Computed values

DFT-HSE06 run on BaZnSi in P63/mmc, (11-20)-oriented surface, 6.4 Å thin film (remark: doubtful) finished: calculated energy gap = 0.23 eV
r2SCAN+SOC run on CsBi2F7 in Cmmm, (100)-oriented surface, 3.6 Å thin film finished: VBM depth below vacuum = 6.96 eV
DFT-PBEsol run on Rh6Al2B in Fm-3m, (111)-oriented surface, 4.5 Å thin film finished: E_vac − E_F = 5.08 eV
DFT-r2SCAN run on Ga2Al3N2P3 in P1, Ge-on-Al substitution (site 2 of 3), 1 in every 9 substituted finished: lattice parameter along the a axis = 3.545 Å, cell parameter along the b axis = 4.890 Å, cell parameter along the c axis = 9.648 Å, average distance from the impurity site to its closest neighbour = 1.965 Å, lattice volume change on a per-atom basis = -0.286 %
DFT (LDA) run on SrSn2Te3 in Pmc21, Bi-on-Sn substitution (6-fold site), 1 in every 8 substituted (remark: doubtful: it includes the strain energy of another functional's geometry) finished: substitution energy = 0.73 eV
BEEF-vdW run on Pd3AuP8 in R-3, neutral interstitial O, 24-atom supercell finished: density of electronic states g(E) within roughly 0.4 eV on either side of the Fermi level = 0.323 states/eV per atom
optB88-vdW run on Co2AgCu2Al5 in Cm finished: density of electronic states g(E) within roughly 0.2 eV on either side of the Fermi level = 0.396 states/eV per atom
Hartree-Fock run on Sr2LaTaO6 in P21/c, neutral Ta-on-La antisite defect, 40-atom supercell finished: total magnetization of the cell = 2 μB, largest atomic spin magnetic moment = 0.976 μB
DFT-PBEsol run on L12 Fe3Ga in Pm-3m, Ag-on-Fe substitution, 1 in every 24 substituted finished: density of electronic states g(E) within roughly 0.4 eV on either side of the Fermi level = 0.656 states/eV per atom, spin polarization around the Fermi energy = -26.62 %, total magnetization of the cell = 52.54 μB, largest atomic spin magnetic moment = 2.402 μB
vdW-DF3-opt1 run on ordered Zr0.5Ti0.5VMo2N4 in C2/m (remark: doubtful: it includes the strain energy of another functional's geometry) finished: formation enthalpy = -1.09 eV/atom
DFT-r2SCAN run on cubic BaFeO3 in Pm-3m, B-on-O substitution, 1 in every 24 substituted (remark: doubtful) finished: substitution energy = -2.66 eV
DFT-r2SCAN run on Sr4RhAg2 in C2/m, (110)-oriented surface, 8.8 Å thin film finished: density of electronic states g(E) within roughly 0.2 eV on either side of the Fermi level = 0.647 states/eV per atom
DFT-PBEsol run on Bi2Pd in Pa-3, Pb-on-Bi substitution, 1 in every 16 substituted finished: density of electronic states g(E) within roughly 0.4 eV on either side of the Fermi level = 0.492 states/eV per atom
HSE06+D3 run on Hf2ZrS4Se2 in C2, 2D slab, layer count 1 finished: calculated energy gap = 1.75 eV
HSE12 run on CaZnGa3 in I-4m2 finished: density of electronic states g(E) within roughly 0.2 eV on either side of the Fermi level = 0.162 states/eV per atom
DFT-HSE06 run on MgZn2WO6 in R3, Cu-on-Zn substitution (3-fold site), 1 in every 8 substituted finished: calculated highest occupied to lowest unoccupied eigenvalue gap = 2.932 eV, total magnetization of the cell = 1 μB, largest atomic spin magnetic moment = 0.784 μB